{"compound": "U2Ru2Sn", "space_group": "P4/mbm", "method": "DFT-r2SCAN", "interband contribution to ε2 at 0.5 eV": 82, "interband contribution to ε2 at 0.75 eV": 59, "interband contribution to ε2 at 1 eV": 52, "interband contribution to ε2 at 1.25 eV": 42, "interband contribution to ε2 at 1.5 eV": 38, "interband contribution to ε2 at 2 eV": 32}
{"compound": "Y4GeBiTe2", "space_group": "P2/m", "method": "r2SCAN+rVV10", "interband contribution to ε2 at 3 eV": 8.0, "interband contribution to ε2 at 5 eV": 10}